Ga4GeO4 in Cmc21, on the lattice of Al4GeO4
functional: DFT-HSE06
calculated energy band gap: 3.25 eV

thallous telluride in P-3m1, no. 164, +1.5% biaxial strain in the (0001) plane
functional: HLE16
calculated energy band gap: 1.30 eV

ScInS2 in R-3m, no. 166
functional: DFT-HSE06
calculated energy band gap: 0.85 eV

CsGdS2 in P6_3/mmc, no. 194
functional: DSH
calculated energy band gap: 3.46 eV

K4Pt2Te3Se in Cm, no. 8, +1.6% biaxial strain in the (100) plane
functional: DFT-r2SCAN
calculated energy band gap: 1.01 eV

LiTePSe in R3m, no. 160
functional: SCAN+rVV10
calculated energy band gap: 0.19 eV

Y3AlO6 in R3, at 12 GPa
functional: AM05
calculated energy band gap: 4.68 eV

ordered ScAs0.5Sb0.5 in Imma, no. 74
functional: DFT-HSE06
calculated energy band gap: 0.00 eV

lithium orthoarsenate in P-43n, no. 218, -3% biaxial strain in the (001) plane
functional: DFT-r2SCAN
calculated energy band gap: 4.89 eV

CoNiSn in P-62m, no. 189
functional: DFT-HSE06
calculated energy band gap: 0.00 eV

Ti5Mo3C2N2 in C2, +4.5% shear strain between [100] and [010]
functional: optPBE-vdW
calculated energy band gap: 0.00 eV

Ag3Hg2In3Se8 in P-4, no. 81
functional: PBE0
calculated energy band gap: 1.15 eV

Cu5WSi4 in P4/mmm, no. 123
functional: PBEsol+SOC
calculated energy band gap: 0.00 eV

Zn4SbP3Br4 in Cm, no. 8, on the lattice of Zn4SbP3I4
functional: GAM
remark: doubtful: the gap is so narrow that the bands may be crossed or inverted
calculated energy band gap: 0.08 eV

La3TiSb5 in P6_3/mcm, no. 193, -3% uniaxial strain along [11-20]
functional: DFT-HSE06
calculated energy band gap: 0.00 eV

Mn4Co2GaSi in P-4m2, no. 115, -1.2% biaxial strain in the (001) plane
functional: PBEsol+DMFT
calculated energy band gap: 0.00 eV